{"formula": "Au₃Mg₄", "sg": "Fmmm, No. 69", "xc": "SCAN+rVV10", "electronic DOS in a window of about ±0.4 eV centered on the Fermi energy [states/eV per atom]": 0.299}
{"formula": "ordered AlP₀.₅Sb₀.₅", "sg": "Cm, No. 8", "xc": "evGW0@r²SCAN", "calculated widest band gap in the vicinity of the Fermi level [eV]": 1.455, "calculated occupied-unoccupied gap [eV]": 1.455}